Calculated properties

- Mn5NiRh4 (space group P4/mmm): r2SCAN meta-GGA magnetisation μ0M 1.85 T, Fermi-level spin polarization 67 %